* bismuth impurity at the CSL Σ5 (210)[001] symmetric tilt boundary in fcc aluminum, substituting for Al 1.3 Å from the boundary plane, one solute atom per 0.89 nm²: r2SCAN (remark: this method missed its lab check) solute segregation energy, referenced to a substitutional site in bulk Al (negative values favour segregation) -0.79 eV